First-principles data

crystal; space group; functional; volume [Å³/atom]
BaAg2Sb2; P4/nmm; SevenNet-0 (machine-learned potential); 28.2
Ce2Co3IrB4C2; C222; DFT (r2SCAN); 11.3
Pd5AuAs; P4/mmm; SevenNet-l3i5 (machine-learned potential); 16.6
Al5PNAsSb2; Cm; SevenNet-0 (machine-learned potential); 21.6
KLaYMnO5; Imm2; DFT (r2SCAN); 14.4
Ta3NbB4; Pm-3m; DFT-PBEsol; 11.9
PtIrGeSi3; Cm; DFT-PBEsol; 16.0
Ni4RhAl5; P4/mmm; DFT-PBEsol; 12.0
Rh4Ni; I4/mmm; PET-OMat-S (machine-learned potential); 13.4
LaZn5Ga2; Immm; DFT (r2SCAN); 17.8
NaMg2AlSe3S; Cm; MACE-MPA-0 (machine-learned potential); 26.1
Cs2LaRuO6; I4/mmm; DFT (r2SCAN); 16.3
TaMoO4; I41md; DFT-PBEsol; 11.3
MnFe2Al3; P4/mmm; DFT-PBEsol; 11.8
Cd2Sn2BiSb3; C2; PET-MAD-S 1.6 (machine-learned potential); 35.6
ordered Ta1.5Nb1.5B4; P-1; hybrid DFT (HSE06); 10.3